Calculated properties

Task: estimate the r²SCAN result for the (12-2) surface of MnRhPdGa (space group P21/m).
Answer: surface energy 1.58 J/m²

Task: estimate the r²SCAN result for the (0 0 1) facet of Sr₁₆PdSn₇O₃₀(O₂) (space group Pm) (remark: may be polar).
Answer: surface energy 0.80 J/m²

Task: estimate the r²SCAN result for the (01-12) surface of ZnNi4O8 (space group R-3m).
Answer: surface energy 1.05 J/m²

Q: What does r²SCAN give for the (0 1 0) facet of scandium sulfide Sc₂S₃ (space group Fddd)?
A: The surface energy is 0.55 J/m².

Q: What does r2SCAN+U give for the (011̄2) facet of copper beryllium aluminum oxide CuBe₃AlO₅ (space group R3̄m)?
A: The surface energy is 1.46 J/m².

Q: What does r²SCAN give for the (2 1 0) facet of copper vanadium sulfide CuV₄S₈ (space group F4̄3m)?
A: The surface energy is 0.42 J/m².

Task: estimate the r²SCAN result for the (0001) facet of indium hafnium nitride In₃Hf₆N₄ (space group P6̄m2).
Answer: surface energy 0.78 J/m²

Q: What does r2SCAN+rVV10 give for the (10-12) surface of W(N3)6 (space group P-3) (remark: perhaps lowered by a distortion)?
A: The surface energy is 0.15 J/m².

Task: estimate the r²SCAN result for the (30-32) surface of Ag2Ga (space group P-62m).
Answer: surface energy 0.83 J/m²

Task: estimate the r²SCAN result for the (1 1 1) facet of lead iridium sulfide PbIr₂S₄ (space group Fd3̄m) (remark: perhaps lowered by a distortion).
Answer: surface energy 0.60 J/m²

Task: estimate the r2SCAN+U result for the (0001) surface of Ca4Fe14O25 (space group R32).
Answer: surface energy 0.94 J/m²

Q: What does r²SCAN give for the (0001) facet of cesium niobium oxide CsNb₃O₆ (space group P6₃/mcm) (remark: may be polar)?
A: The surface energy is 0.64 J/m².

Q: What does r²SCAN give for the (2 0 1) facet of hafnium cobalt silicide HfCoSi (space group Pnma)?
A: The surface energy is 2.40 J/m².

Q: What does r²SCAN give for the (100) surface of Nb5Pd4Au6 (space group P42/n)?
A: The surface energy is 1.73 J/m².

Task: estimate the r²SCAN result for the (1 0 3) Ag₂AlBSe₄ surface (space group I4̄).
Answer: surface energy 0.40 J/m²

Q: What does r2SCAN+rVV10 give for the (100) surface of LiBaAl3N4 (space group I41/a)?
A: The surface energy is 1.24 J/m².

Q: What does r²SCAN give for the (0 1 0) Os₂Te₃Se surface (space group P2₁)?
A: The surface energy is 1.06 J/m².

Task: estimate the r²SCAN result for the (0 0 1) Ag₅Hg₂In₅(SO₄)₁₂ surface (space group P2/m).
Answer: surface energy 0.43 J/m²

Task: estimate the r2SCAN+rVV10 result for the (0001) InSbSe surface (space group P3m1).
Answer: surface energy 0.13 J/m²

Q: What does r²SCAN give for the (0001) Ho₂ScHfRe₆Ir₂ surface (space group P3m1)?
A: The surface energy is 2.46 J/m².

Task: estimate the r²SCAN result for the (1 0 3) LaAgOSe surface (space group P4/nmm).
Answer: surface energy 0.75 J/m²

Task: estimate the r²SCAN result for the (1 1 1) Be₂Ge₂As₃P surface (space group C2) (remark: may be polar).
Answer: surface energy 1.12 J/m²

Q: What does r²SCAN give for the (11-23) surface of Ga15Al16Si2As31 (space group R3m)?
A: The surface energy is 0.95 J/m².

Task: estimate the r²SCAN result for the (1 1 0) CuInSi₂P₄ surface (space group I4̄) (remark: may be polar).
Answer: surface energy 0.99 J/m²

Q: What does r²SCAN give for the (101̄2) facet of MgAu₂Ga intermetallic (space group P6₃/mmc)?
A: The surface energy is 0.97 J/m².

Q: What does r²SCAN give for the (0 0 1) PbB₂O₄ surface (space group Pbcn)?
A: The surface energy is 0.16 J/m².

Task: estimate the r2SCAN+D4 result for the (0 0 1) ZnMoTeO₆ surface (space group P2₁2₁2).
Answer: surface energy 0.24 J/m²

Task: estimate the r2SCAN+rVV10 result for the (0 1 1) CsCdZn₃Ga₃Al₂Te₃Se₉ surface (space group P1).
Answer: surface energy 0.51 J/m²

Q: What does r²SCAN give for the (0 1 0) Fe₂GeB₂ surface (space group Cmmm)?
A: The surface energy is 0.43 J/m².

Q: What does GGA-PBEsol give for the (011̄2) facet of TiNbMo intermetallic (space group P3m1)?
A: The surface energy is 2.55 J/m².

Q: What does r2SCAN+U give for the (2 1 1) facet of copper tin oxide Cu₆SnO₈ (space group Fm3̄m) (remark: may be polar)?
A: The surface energy is 1.28 J/m².

Q: What does r²SCAN give for the (0 1 1) facet of iron cobalt silicide FeCoSi₂ (space group P2₁)?
A: The surface energy is 2.23 J/m².